DFT results

- wurtzite GaN, Ca–Sc complex (CaGa–ScGa), charge 0, spin 1/2, about C1 symmetry, nucleus: Ca with 4 N at 2.19 to 2.25 Å, part of the defect, 2.25 Å from the atom with the most spin: r²SCAN on HSE06 geometries quadrupole coupling eQVzz/h of ⁴³Ca -2.66 MHz, net spin on the atom (in its Voronoi cell) 0.038 electrons